Within rev-vdW-DF2, the reaction CH3CH* + O* → CH2CH* + OH* on the Mo(111) surface (remark: this method missed its lab check) is found to have an activation barrier from the separately adsorbed reactants of 0.97 eV.
the reaction cyclo[C(CHCH3)CHCHCHCH]* + O* → cyclo[C(CHCH2)CHCHCHCH]* + OH* on Ru(0001) was studied in rev-vdW-DF2 (remark: this method missed its lab check), where its activation barrier from the separately adsorbed reactants equals 1.48 eV.